Computed values

Q: What does PET-OMat-S (machine-learned potential) give for a (100) slab of NiMnSrGe$_2$ in I-4m2, no. 119 (6.2 Å thick)?
A: The specific surface energy is 1.05 J/m².

Q: What does DFT (r2SCAN) give for AuVHf$_2$C in P4/mmm, no. 123?
A: The N(E) within ~0.4 eV of E$_F$ is 0.385 states/eV per atom and the degree of spin polarisation around E$_F$ is 3.64 %.

Task: estimate the DFT (r2SCAN) result for Co substituting for In in In2Si2O7 in Fd-3m (1 in 8).
Answer: a-axis lattice constant 9.394 Å, mean distance between the dopant and its 2 nearest neighbours 1.912 Å and relative variation of the volume per atom -1.200 %

Q: What does hybrid DFT (HSE06) give for a silver substitutional on magnesium (Ag$_{\mathrm{Mg}}$) in HgCd$_2$MgS$_4$ in Pm, no. 6 (on 1 of 4 sublattice sites) (remark: doubtful: it includes the strain energy of another functional's geometry)?
A: The substitution energy E$_{sub}$ is 4.22 eV.

Task: estimate the SOGGA result for a neutral N vacancy (site 2 of 3) in WMo4N5 in P-6m2 (40-atom cell, from the pure elements) (remark: doubtful: it includes the strain energy of another functional's geometry).
Answer: formation energy E$_f$ 0.78 eV

Q: What does DFT (PBEsol) give for HfMnO4 in P2/c (remark: not the ground state)?
A: The cell volume per atom is 10.0 Å³/atom.

Q: What does MS-PBEl give for Pd$_3$Ca$_2$ in Cmce, no. 64 (remark: doubtful: it includes the strain energy of another functional's geometry)?
A: The formation energy from the elements is -0.63 eV per atom.

Task: estimate the DD-r2SCANH result for the neutral Va_Si defect in calcium hexafluorosilicate in R-3 (supercell of 32 atoms) (remark: doubtful).
Answer: calculated width of the largest electronic gap close to E$_F$ 6.680 eV

Task: estimate the Stillinger-Weber (force field) result for a (10-10) slab of Zn$_2$CdS$_3$ in P31m, no. 157 (17.5 Å thick).
Answer: specific surface energy 1.05 J/m²

Q: What does DFT (PBEsol) give for neutral gallium on the tin site (Ga$_{\mathrm{Sn}}$) (site 2 of 2) in Sn$_3$GaPt$_{12}$ in P4/mmm, no. 123 (32-site supercell)?
A: The N(E) within ~0.4 eV of E$_F$ is 0.425 states/eV per atom.

Q: What does SOGGA give for a (001) slab of α-GaBr$_2$ (5.0 Å thick) (remark: doubtful: it includes the strain energy of another functional's geometry)?
A: The specific surface energy is 0.03 J/m².

Q: What does hybrid DFT (HSE06) give for a sheet of MgTeMoO6 in P21212 (2 layers)?
A: The calculated minimum direct band gap is 4.368 eV and the m$_h$* (harmonic average over directions) is 2.957 mₑ.

Task: estimate the hybrid DFT (HSE06) result for a film, in (10-10) orientation, of MoW$_9$Ta$_2$ (~8 Å thick ({211} of the parent cubic lattice), outermost W replaced by Nb) (remark: doubtful).
Answer: N(E) within ~0.2 eV of E$_F$ 0.523 states/eV per atom

Q: What does mBEEF give for a (10-10) slab of CoRh$_2$ in P-3m1, no. 164 (9.1 Å thick)?
A: The magnetization M is 0.84 μB per atom.

Task: estimate the SCAN+rVV10 result for a gadolinium substitutional on tantalum (Gd$_{\mathrm{Ta}}$) in 2H-TaSe$_2$ (on 1 of 8 sublattice sites) (remark: doubtful: it includes the strain energy of another functional's geometry).
Answer: substitution energy E$_{sub}$ -0.80 eV

Q: What does DFT (r2SCAN) give for MgPtSn in F-43m?
A: The N(E) within ~0.4 eV of E$_F$ is 0.408 states/eV per atom.